DFT-r2SCAN run on ZnN6 (space group C2), molybdenum dopant on a zinc site, 12.5% Mo doping (remark: doubtful: a label or description may not fit the structure that was computed) finished: ⟨d⟩ from the doped site to its 4 NNs = 2.029 Å
DFT-HSE06 run on AgVO3 (space group C2/c), Ta substituting for V, 1 in 8 finished: ⟨d⟩ from the doped site to its 4 NNs = 1.852 Å, relative change in volume per atom = 1.973 %